[r2SCAN] cubic Cu₃AsS₄ [P-43m]: cell length a = 5.259 angstrom, crystal density = 4.496 g cm⁻³, ⟨d_NN⟩ = 2.274 angstrom [measured: Cu3AsS4 (enargite, Pmn21): density = 4.4 g/cm³ (X-ray cell)]